Simulation summary

formula & symmetry & functional & mean width of the phonons, as a share of their frequency, in r2SCAN with dispersion forces at 300 K [%] & ratio of the lattice thermal conductivity in r2SCAN with dispersion forces at 300 K in the best direction to that in the worst & free path beyond which half of the heat is carried at 300 K by the Boltzmann equation in r2SCAN [nm] & mean lattice thermal conductivity with one isotope of each element at 300 K by the Boltzmann equation in r2SCAN [W/(m K)] & lattice thermal conductivity in r2SCAN with dispersion forces at 300 K in the best direction [W/(m K)] & share of the heat-carrying phonons' scattering that is by four-phonon collisions at 300 K by the Boltzmann equation in r2SCAN [%] \\
\hline
ordered Hf$_{0.5}$Ti$_{0.5}$Cl$_2$ & Cm & r2SCAN+D4 & 0.5 & 27.5 & 89.0 & 19.13 & 32.0 & 3 \\